| formula | space group | case | method | mean density of states in a window of roughly ±0.2 eV centred on E$_F$ [states/eV per atom] |
|---|---|---|---|---|
| NbTeSe | - | 2D form | GGA-PBEsol | 1.022 |
| PdMoTe4 | P-3m1 | at 2 GPa | rev-vdW-DF2 | 0.621 |
| RhCu2Al3 | Fmm2 | - | GGA-PBE | 0.382 |
| PbBi2SnO6 | P4/mmm | - | GGA-PBE | 0.161 |